HfSi [Pnma] / RPBE + defect scattering theory (remark: not checked against measurements; this defect holds the excess only above a site fraction of about 1e-08 at 400 °C; only the initial slope, as a whole at.% may add far less; spin-orbit coupling would change it) / ρ0 per at.% excess Si (dilute limit, Si_Hf antisites): 48.3 μΩ·cm